Computed values

HSE12s run on WPt9In2 in P4/mmm finished: near-Fermi-level density of states (DOS, window half-width ≈ 0.4 eV) = 0.354 states/eV per atom
HSE06 run on CoSi4 in P3121, neutral V_Si defect (site 3 of 3), calculated in a cell of 30 atoms (remark: doubtful: the average over energy may be far from the value at the Fermi level itself, and can even change the other way) finished: near-Fermi-level density of states (DOS, window half-width ≈ 0.4 eV) = 0.191 states/eV per atom
r2SCAN+rVV10 run on ZrMoS2Te2 in P3m1, neutral V_Zr defect, calculated in a cell of 24 atoms finished: near-Fermi-level density of states (DOS, window half-width ≈ 0.4 eV) = 0.252 states/eV per atom
HSEsol run on W2B in I4/mcm, As_W defect, 1 out of 16 finished: near-Fermi-level density of states (DOS, window half-width ≈ 0.4 eV) = 0.387 states/eV per atom
GGA-PBEsol run on TiMn2Al in Fm-3m finished: near-Fermi-level density of states (DOS, window half-width ≈ 0.4 eV) = 0.737 states/eV per atom, spin polarisation near the Fermi level = -73.36 %, max. atomic spin moment ms = 1.739 μ_B, magnetocrystalline anisotropy energy (MAE, easy axis positive) = 0.000 meV per atom, E_MCA/V (easy axis positive) = 0.000 MJ/m³, orbital moment of the most magnetic element = 0.028 μ_B
r²SCAN run on YIn2SnSe4 in P2/m finished: near-Fermi-level density of states (DOS, window half-width ≈ 0.4 eV) = 0.302 states/eV per atom
GGA-PBEsol run on Hf2CoAl3 in P63/mmc, neutral V_Hf defect, calculated in a cell of 36 atoms finished: near-Fermi-level density of states (DOS, window half-width ≈ 0.4 eV) = 0.837 states/eV per atom, spin polarisation near the Fermi level = 0.87 %, max. atomic spin moment ms = 0.454 μ_B
rev-vdW-DF2 run on Zr2IrCo3 in R-3m, Cu_Ir defect, 1 out of 4 finished: near-Fermi-level density of states (DOS, window half-width ≈ 0.4 eV) = 1.290 states/eV per atom, spin polarisation near the Fermi level = -25.26 %, net magnetic moment of the simulation cell (spin only) = 8.292 μ_B, max. atomic spin moment ms = 0.833 μ_B
r²SCAN run on La2Au3 in I4/mmm, Pt substituting for Au (next to 6 Au and 8 La), 1 in 15 finished: near-Fermi-level density of states (DOS, window half-width ≈ 0.4 eV) = 0.576 states/eV per atom
r²SCAN run on TaNbMoAl9 in Cm finished: near-Fermi-level density of states (DOS, window half-width ≈ 0.4 eV) = 0.186 states/eV per atom, spin polarisation near the Fermi level = 16.19 %, max. atomic spin moment ms = 0.509 μ_B
r²SCAN run on Fe2Co3Ge in P-3m1, Ni_Fe defect (site 2 of 3), 1 out of 12 finished: near-Fermi-level density of states (DOS, window half-width ≈ 0.4 eV) = 0.360 states/eV per atom, spin polarisation near the Fermi level = -27.53 %, net magnetic moment of the simulation cell (spin only) = 63.54 μ_B, max. atomic spin moment ms = 3.177 μ_B
r2SCAN+rVV10 run on ZrCoPt2 in I4/mmm finished: near-Fermi-level density of states (DOS, window half-width ≈ 0.4 eV) = 0.465 states/eV per atom, spin polarisation near the Fermi level = -24.42 %, max. atomic spin moment ms = 1.877 μ_B